{"compound": "monoclinic Sc6C2ON2", "space_group": "C2/m", "method": "DFT (r2SCAN)", "DOS at the Fermi level [per eV per atom]": 0.21}
{"compound": "orthorhombic MgRuPtSn", "space_group": "Pmmm", "method": "DFT (r2SCAN)", "reflectance at 450 nm [%]": 45, "reflectance at 550 nm [%]": 51, "reflectance at 633 nm [%]": 53, "reflectance at 650 nm [%]": 52}
{"compound": "triclinic In2TeS5", "space_group": "P1", "method": "r2SCAN+rVV10 shifted to the HSE06 gap", "zero-frequency electronic refractive index": 2.55, "optical permittivity ε_opt": 6.51, "index of refraction at 589 nm": 2.80, "double refraction at long wavelengths": 0.425, "birefringence at 589 nm": 0.615, "direct-transition absorption onset at α = 1 × 10⁴ cm⁻¹ [eV]": 2.80}
{"compound": "trigonal NaCaAlCl6", "space_group": "P312", "method": "hybrid DFT (HSE06)", "calculated smallest direct band-gap energy Eg,dir [eV]": 5.93, "calculated fundamental gap including spin–orbit effects [eV]": 5.92}